DFT results

Calculations on the reaction O-H* + APTES → O-Si(OEt)2(C3H8N)* + EtOH (APTES = (3-aminopropyl)triethoxysilane) on OH-terminated amorphous HfO$_{2}$ (6.7 OH nm⁻²) (1.19 nm² cell, gas at 10 Pa) with transition-state theory on ωB97M-V//r2SCAN+rVV10 (remark: r2SCAN+rVV10 missed its lab check on sticking probabilities; one patch of a glass that a learned potential made; with estimated vibrations) yield a log10 of the net turnover frequency in s⁻¹ at 150 °C, neglecting competing reactions of -0.1, a log10 of the net turnover frequency in s⁻¹ at 250 °C, neglecting competing reactions of 2.1, a log10 of the net turnover frequency in s⁻¹ at 350 °C, neglecting competing reactions of 3.1 and a log10 of the net turnover frequency in s⁻¹ at 450 °C, neglecting competing reactions of 2.1.

With transition-state theory on r2SCAN+rVV10, we obtain for the reaction HfCp(NMe2)3 → C11H22HfN3* + H* (by C-H scission; HfCp(NMe2)3 = (cyclopentadienyl)tris(dimethylamido)hafnium) at a full inhibitor layer of aniline (bound by aniline → C6H6N* + ½ H2; 5.4 per nm²) on bare Cu(111) slab (1.48 nm² cell, gas at 10 Pa) (remark: not checked against measurements; a surface atom is drawn up, over an unknown barrier; from a constrained structure, not a true saddle; the final products' energy is unknown; with estimated vibrations) a log10 of the net turnover frequency in s⁻¹ at 150 °C, neglecting competing reactions of -33.9, a log10 of the net turnover frequency in s⁻¹ at 250 °C, neglecting competing reactions of -27.9 and a log10 of the net turnover frequency in s⁻¹ at 350 °C, neglecting competing reactions of -23.8.

Calculations on the reaction O-H* + Hf(NEtMe)4 → O-Hf(NEtMe)3* + HNEtMe (Hf(NEtMe)4 = tetrakis(ethylmethylamido)hafnium) at a full inhibitor layer of (dimethylamino)trimethylsilane (bound by SiMe3(NMe2) + H* → SiC3H9* + C2H7N; 2.8 per nm²), less one molecule per cell, on OH-terminated amorphous SiO$_{2}$ (4.1 OH nm⁻²) (1.45 nm² cell, gas at 10 Pa) with transition-state theory on ωB97M-V//r2SCAN+rVV10 (remark: not checked against measurements; from a constrained structure, not a true saddle; one patch of a glass that a learned potential made; the slab has a lower form; with estimated vibrations) yield a log10 of the net turnover frequency in s⁻¹ at 150 °C, neglecting competing reactions of -1.6, a log10 of the net turnover frequency in s⁻¹ at 250 °C, neglecting competing reactions of -2.8 and a log10 of the net turnover frequency in s⁻¹ at 350 °C, neglecting competing reactions of -3.6.

Calculations on the reaction N-H* + MoCl5 → N-MoCl4* + HCl at a full inhibitor layer of 1,2,4-triazole (bound by triazole + NH2* → C2H2N3* + NH3; 3.4 per nm²), less one molecule per cell, on amorphous Si3N4 with 4.3 NH2 and 4.3 NH per nm² (1.16 nm² cell, gas at 10 Pa) with transition-state theory on HSE06-D3(BJ)//r2SCAN+rVV10 (remark: not checked against measurements; an unconfirmed saddle; its edge-sharing tetrahedra may be unusually reactive; one patch of a glass that a learned potential made; the slab has a lower form; with estimated vibrations) yield a log10 of the net turnover frequency in s⁻¹ at 250 °C, neglecting competing reactions of -0.7, a log10 of the net turnover frequency in s⁻¹ at 400 °C, neglecting competing reactions of 0.8 and a log10 of the net turnover frequency in s⁻¹ at 550 °C, neglecting competing reactions of 0.5.

With transition-state theory on ωB97M-V//r2SCAN+rVV10, we obtain for the reaction O-[C3H9Si]* + HfCl4 → O-HfCl3* + [C3H9Si]Cl at a full inhibitor layer of (dimethylamino)trimethylsilane (bound by SiMe3(NMe2) + H* → SiC3H9* + C2H7N; 3.9 per nm²) on OH-terminated amorphous Ta$_{2}$O$_{5}$ (4.7 OH nm⁻²) (1.27 nm² cell, gas at 10 Pa) (remark: not checked against measurements; a higher saddle may lie on the way; one patch of a glass that a learned potential made; the slab has a lower form; with estimated vibrations) a log10 of the net turnover frequency in s⁻¹ at 150 °C, neglecting competing reactions of -24.8, a log10 of the net turnover frequency in s⁻¹ at 250 °C, neglecting competing reactions of -20.1 and a log10 of the net turnover frequency in s⁻¹ at 350 °C, neglecting competing reactions of -17.0.

With transition-state theory on optB88-vdW//r2SCAN+rVV10, we obtain for the reaction C6H11* + H2 → C6H12 + H* at a full inhibitor layer of 3-hexyne (bound by hexyne + H* → C6H11*; 3.0 per nm²) on hydroxylated m-ZrO$_{2}$($\bar{1}$11) surface (4.5 bridging OH/nm²) (1.33 nm² cell, gas at 10 Pa) (remark: r2SCAN+rVV10 missed its lab check on layers' densities and losses; the adsorbed and transition states count from slightly different forms of the surface; the reference surface relaxed to a lower form; with estimated vibrations) a log10 of the net turnover frequency in s⁻¹ at 150 °C, neglecting competing reactions of -30.5, a log10 of the net turnover frequency in s⁻¹ at 250 °C, neglecting competing reactions of -24.3, a log10 of the net turnover frequency in s⁻¹ at 350 °C, neglecting competing reactions of -20.1 and a log10 of the net turnover frequency in s⁻¹ at 450 °C, neglecting competing reactions of -17.0.

Calculations on the reaction [C5H4N]* + RuCp2 → C5H5* + [C5H4N]Ru(C5H5)* (RuCp2 = bis(cyclopentadienyl)ruthenium) at a full inhibitor layer of pyridine (bound by pyridine → C5H4N* + ½ H2; 4.5 per nm²) on bare TiN(100) (1.78 nm² cell, gas at 10 Pa) with transition-state theory on r2SCAN+rVV10 (remark: not checked against measurements; from a constrained structure, not a true saddle; the final products' energy is unknown; with estimated vibrations) yield a log10 of the net turnover frequency in s⁻¹ at 150 °C, neglecting competing reactions of -66.0, a log10 of the net turnover frequency in s⁻¹ at 250 °C, neglecting competing reactions of -53.3 and a log10 of the net turnover frequency in s⁻¹ at 350 °C, neglecting competing reactions of -44.7.

With transition-state theory on r2SCAN+rVV10, we obtain for the reaction NiCp2 → C10H9Ni* + H* (by C-H scission; NiCp2 = bis(cyclopentadienyl)nickel) on bare Ru(0001) (1.01 nm² cell, gas at 10 Pa) (remark: this method missed its lab check on sticking probabilities; assumes that the H is carried off; crowded by its periodic images; the adsorbed molecule has a nearly broken bond) a log10 of the net turnover frequency in s⁻¹ at 150 °C, neglecting competing reactions of 4.3, a log10 of the net turnover frequency in s⁻¹ at 250 °C, neglecting competing reactions of 4.2, a log10 of the net turnover frequency in s⁻¹ at 350 °C, neglecting competing reactions of 4.2 and a log10 of the net turnover frequency in s⁻¹ at 450 °C, neglecting competing reactions of 4.2.

Calculations on the reaction MoCl5 → MoCl4* + Cl* at a full inhibitor layer of acetylacetone (enol) (bound by Hacac → C5H7O2* + ½ H2; 2.7 per nm²) on bare W(110) slab (1.48 nm² cell, gas at 10 Pa) with transition-state theory on rev-vdW-DF2//r2SCAN+rVV10 (remark: not checked against measurements; an unconfirmed saddle; other bonds change too; the inhibitors move aside, over an unknown barrier; the product can fall back, so it assumes a further step that takes 1 s; with estimated vibrations) yield a log10 of the net turnover frequency in s⁻¹ at 250 °C, neglecting competing reactions of -2.5, a log10 of the net turnover frequency in s⁻¹ at 400 °C, neglecting competing reactions of -5.0 and a log10 of the net turnover frequency in s⁻¹ at 550 °C, neglecting competing reactions of -6.6.

With transition-state theory on ωB97M-V//r2SCAN+rVV10, we obtain for the reaction [C4H12NSi]* + Mo(cht)(CO)3 → [C4H12NSi]Mo(cht)(CO)2* + CO (Mo(cht)(CO)3 = tricarbonyl(cycloheptatriene)molybdenum) at a full inhibitor layer of bis(dimethylamino)dimethylsilane (bound by SiMe2(NMe2)2 + H* → SiC4H12N* + C2H7N; 1.8 per nm²) on amorphous Al2O3 with 7.2 OH per nm² (1.11 nm² cell, gas at 10 Pa) (remark: not checked against measurements; a spectator ligand has slipped on or left its metal; an unconfirmed saddle; one patch of a glass that a learned potential made; the slab has a lower form; with estimated vibrations) a log10 of the net turnover frequency in s⁻¹ at 150 °C, neglecting competing reactions of -13.0, a log10 of the net turnover frequency in s⁻¹ at 250 °C, neglecting competing reactions of -10.9 and a log10 of the net turnover frequency in s⁻¹ at 350 °C, neglecting competing reactions of -9.5.

Calculations on the reaction PhPO3H2 → C6H6O3P* + H* (by C-H scission; PhPO3H2 = phenylphosphonic acid) on bare Mo(110) slab (1.12 nm² cell, gas at 10 Pa) with transition-state theory on optB88-vdW//r2SCAN+rVV10 (remark: r2SCAN+rVV10 missed its lab check on sticking probabilities; assumes that the H is carried off; with estimated vibrations) yield a log10 of the net turnover frequency in s⁻¹ at 150 °C, neglecting competing reactions of 3.9, a log10 of the net turnover frequency in s⁻¹ at 250 °C, neglecting competing reactions of 4.3, a log10 of the net turnover frequency in s⁻¹ at 350 °C, neglecting competing reactions of 4.2 and a log10 of the net turnover frequency in s⁻¹ at 450 °C, neglecting competing reactions of 4.2.